| crystal | system | method | remark | max. SiF$_3$ restoring force [eV/Å] | height gain of the SiF$_3$ at peak restoring force [Å] | angle between the SiF$_3$ velocity and the surface normal at the moment of escape [deg] | parallel kinetic energy E$_∥$ of SiF$_3$ on clearing the surface [eV] | internal kinetic energy E$_{kin}$,int of SiF$_3$ on clearing the surface [eV] | slab kinetic energy at the moment of SiF$_3$ escape [eV] |
|---|---|---|---|---|---|---|---|---|---|
| rearranged form of amorphous SiO2 with OH, then modified (added HF: 5.5 per nm²) | recoil ejection of SiF3 from the surface, kick along the outward normal to the group SiF3 as a whole, which has 2 Si-O bonds to the surface and whose Si lies 1.77 Å below the highest atom, 1.45 nm² cell at 0 K, one trajectory after a recoil of 23.74 eV | r2SCAN molecular dynamics | a learned potential made the glass | 7.61 | 0.78 | 22 | 0.73 | 1.76 | 3.46 |